{"formula": "the reaction 3 WOF4(g) + 3/2 (CH3)2NNH2(g) → W(s) + 2 WF6(g) + 3 CO(g) + 6 H2(g) + 3/2 N2(g)", "xc": "RPBE//rev-vdW-DF2", "remark": "this method missed its lab check, putting depositions too far uphill", "E_elec(products) − E_elec(reactants) [eV]": 5.97, "Gibbs free energy of reaction at 200 °C and 1 bar partial pressure of each gas [eV]": -0.38, "Gibbs free energy of reaction at 300 °C and 1 bar partial pressure of each gas [eV]": -1.40, "Gibbs free energy of reaction at 400 °C and 1 bar partial pressure of each gas [eV]": -2.44}
{"formula": "the reaction Mo((CH3)3CN)2(N(CH3)2)2(g) + 4 SiH3Cl(g) → MoSi2(s) + (CH3)3CNH2(g) + CH3C(CH2)CH3(g) + 2 CH3NCH2(g) + 2 SiCl2(g) + 13/2 H2(g) + 1/2 N2(g)", "xc": "optB88-vdW//rev-vdW-DF2", "remark": "this method missed its lab check, putting depositions too far uphill", "E_elec(products) − E_elec(reactants) [eV]": 3.88, "Gibbs free energy of reaction at 200 °C and 1 bar partial pressure of each gas [eV]": -1.78, "Gibbs free energy of reaction at 300 °C and 1 bar partial pressure of each gas [eV]": -2.83, "Gibbs free energy of reaction at 400 °C and 1 bar partial pressure of each gas [eV]": -3.88}
{"formula": "the reaction Ir(C2H4)2(acac)(g) + 1.528 B2H6(g) → Ir(s) + 1/2 Hacac(g) + 11/6 CH3CHCH2(g) + CO(g) + 55/18 BH3(g)", "case": "Hacac: acetylacetone (enol), acac: acetylacetonate", "xc": "RPBE//rev-vdW-DF2", "remark": "this method missed its lab check, putting depositions too far uphill", "E_elec(products) − E_elec(reactants) [eV]": 2.63, "Gibbs free energy of reaction at 200 °C and 1 bar partial pressure of each gas [eV]": -0.82, "Gibbs free energy of reaction at 300 °C and 1 bar partial pressure of each gas [eV]": -1.45, "Gibbs free energy of reaction at 400 °C and 1 bar partial pressure of each gas [eV]": -2.07}
{"formula": "reaction WOCl4(g) + 3 SiH3N(CH3)2(g) → WSi2(s) + SiCl4(g) + 2 CH3NCH2(g) + HCN(g) + CO(g) + 8 H2(g)", "xc": "optB88-vdW//rev-vdW-DF2", "remark": "this method missed its lab check, putting depositions too far uphill", "E_elec(products) − E_elec(reactants) [eV]": 4.62, "Gibbs free energy of reaction at 200 °C and 1 bar partial pressure of each gas [eV]": -1.76, "Gibbs free energy of reaction at 300 °C and 1 bar partial pressure of each gas [eV]": -2.85, "Gibbs free energy of reaction at 400 °C and 1 bar partial pressure of each gas [eV]": -3.95}
{"formula": "reaction 3/7 Mo5Si3(s) + Si3H8(g) → 15/7 MoSi2(s) + 4 H2(g)", "xc": "rev-vdW-DF2", "remark": "not checked against measurements", "E_elec(products) − E_elec(reactants) [eV]": -2.48, "Gibbs free energy of reaction at 200 °C and 1 bar partial pressure of each gas [eV]": -3.83, "Gibbs free energy of reaction at 300 °C and 1 bar partial pressure of each gas [eV]": -4.08, "Gibbs free energy of reaction at 400 °C and 1 bar partial pressure of each gas [eV]": -4.33}
{"formula": "the reaction Ni(EtCp)2(g) + 2 SiH3N(CH3)2(g) → NiSi2(s) + 2 cyclo[C(CHCH3)CHCHCHCH](g) + 2 HN(CH3)2(g) + 3 H2(g)", "xc": "r²SCAN+rVV10//rev-vdW-DF2", "remark": "this method missed its lab check, putting depositions too far uphill", "E_elec(products) − E_elec(reactants) [eV]": 1.15, "Gibbs free energy of reaction at 200 °C and 1 bar partial pressure of each gas [eV]": -1.50, "Gibbs free energy of reaction at 300 °C and 1 bar partial pressure of each gas [eV]": -2.00, "Gibbs free energy of reaction at 400 °C and 1 bar partial pressure of each gas [eV]": -2.50}
{"formula": "reaction Ni(acac)2(g) + CH3CH(CH3)OH(g) → Ni(s) + 2 Hacac(g) + CH3C(CH3)O(g)", "case": "Hacac: acetylacetone (enol), acac: acetylacetonate", "xc": "rev-vdW-DF2", "remark": "this method missed its lab check, putting depositions too far uphill", "E_elec(products) − E_elec(reactants) [eV]": 0.18, "Gibbs free energy of reaction at 200 °C and 1 bar partial pressure of each gas [eV]": -0.92, "Gibbs free energy of reaction at 300 °C and 1 bar partial pressure of each gas [eV]": -1.12, "Gibbs free energy of reaction at 400 °C and 1 bar partial pressure of each gas [eV]": -1.32}
{"formula": "reaction Rh(CH2CHCH2)3(g) + AlH(CH3)2(g) → RhAl(s) + 11/3 CH3CHCH2(g)", "xc": "optB88-vdW//rev-vdW-DF2", "remark": "this method missed its lab check, putting depositions too far uphill", "E_elec(products) − E_elec(reactants) [eV]": -3.85, "Gibbs free energy of reaction at 200 °C and 1 bar partial pressure of each gas [eV]": -4.97, "Gibbs free energy of reaction at 300 °C and 1 bar partial pressure of each gas [eV]": -5.22, "Gibbs free energy of reaction at 400 °C and 1 bar partial pressure of each gas [eV]": -5.47}